## RuIr [#59]
r²SCAN results
electronic density of states N(EF) with SO coupling: 0.89 per eV per atom
SOC-corrected cohesive energy: 6.28 eV atom⁻¹

## Au2In3Ga [#115]
r²SCAN results
electronic density of states N(EF) with SO coupling: 0.31 per eV per atom

## Zr2AuC [#63]
r²SCAN results
electronic density of states N(EF) with SO coupling: 0.59 per eV per atom

## CdBiSb [#5]
r2SCAN+rVV10 results
electronic density of states N(EF) with SO coupling: 0.13 per eV per atom

## Li3AmS3 [#148]
r²SCAN results
electronic density of states N(EF) with SO coupling: 0.56 per eV per atom

## Ba2Pd3Bi5 [Ibam]
r2SCAN+rVV10 results
electronic density of states N(EF) with SO coupling: 0.42 per eV per atom

## Sc2Pt5Ga [#55]
r²SCAN results
electronic density of states N(EF) with SO coupling: 0.48 per eV per atom

## Pu2BrCl4 [#166]
r2SCAN+rVV10 results
electronic density of states N(EF) with SO coupling: 1.22 per eV per atom

## Ni2RhPtSi2 [P4mm]
r²SCAN results
electronic density of states N(EF) with SO coupling: 0.36 per eV per atom
SOC-corrected cohesive energy: 5.49 eV atom⁻¹

## YAu4Zn6 [P-6m2]
r²SCAN results
electronic density of states N(EF) with SO coupling: 0.36 per eV per atom

## MgNiPtZn [#119]
r²SCAN results
electronic density of states N(EF) with SO coupling: 0.29 per eV per atom
SOC-corrected cohesive energy: 3.71 eV atom⁻¹

## UPb [#141]
r²SCAN results
electronic density of states N(EF) with SO coupling: 1.04 per eV per atom